Computed values

| formula | symmetry | case | theory | remark | electron work function [eV] | measured |
|---|---|---|---|---|---|---|
| (11$\bar{2}$0) HfTiC surface | R3m, rhombohedral | slab thickness = 4.8 Å | PBEsol | - | 3.4 | - |
| (100) FeCo$_{2}$Ni$_{2}$ surface | C2/m, monoclinic | slab thickness = 3.5 Å | PBEsol | - | 4.7 | - |
| AlCu | P-6m2 | (11-20) surface, 8.3 Å film | PBE | - | 4.1 | - |
| MnRh | Pm-3m | (110) surface, 10.6 Å film | PBEsol | - | 4.7 | - |
| NbWS$_{2}$Te$_{2}$ | Cm, monoclinic | two-dimensional (2D) nanosheet, thickness of 2 layers | LDA | doubtful | 5.1 | - |
| (100) NiSi surface | Pmmn, orthorhombic | slab thickness = 8.8 Å | PBEsol | - | 4.9 | NiSi (Pnma): work function 4.84 eV (approximate value) |
| (10$\bar{1}$0) NbReSi surface | P$\bar{6}$2m, hexagonal | slab thickness = 17.7 Å | PBEsol | - | 4.5 | - |
| GeSc$_{2}$SeTe$_{3}$ | - | neutral Te-site vacancy (V$_{\mathrm{Te}}$) (site 2 of 3) in a sheet, 28-site supercell | LDA | doubtful | 5.8 | - |
| PbBi | - | (001) film, about 13 Å thick, with Cd for the outermost Pb | PBE | - | 4.2 | - |
| (110) AlSb surface | F$\bar{4}$3m, cubic | slab thickness = 6.5 Å | PBE | - | 4.9 | work function 4.86 eV (single crystal, (110) face, 300 K) |
| (100) marcasite-type FeSe$_{2}$ surface | - | slab thickness = 11.7 Å | LDA | doubtful | 5.2 | - |
| L10 NiCu | P4/mmm | (110) surface, 14.0 Å film | LDA | - | 5.2 | - |